DFT results

Task: estimate the r2SCAN result for the (110) surface of TiNb3N4 (Pm-3m) (remark: perhaps lowered by a distortion).
Answer: surface energy γ 1.84 J/m2

Q: What does PBEsol give for the (2 1 0) surface plane of tetragonal VCrC2 (P4/mmm)?
A: The surface energy γ is 1.77 J/m2.

Q: What does r2SCAN give for the (0001) surface of ErMgAu (P-62m)?
A: The surface energy γ is 1.17 J/m2.

Q: What does r2SCAN+rVV10 give for the (0 0 1) surface plane of monoclinic Ba3Ge2Se7 (P2_1/c) (remark: perhaps lowered by a distortion)?
A: The surface energy γ is 0.53 J/m2.